First-principles data

When an O atom (bonded to 1 Ga and 3 Zn at 1.86 to 2.11 Å) in amorphous gallium-zinc oxide (1:1 Ga:Zn) (undefected host, quenched structure no. 2) is calculated with LAK on r2SCAN geometries (remark: such values missed their lab check; a learned potential made the glass), the quadrupole coupling C_Q of ¹⁷O is 2.78 MHz.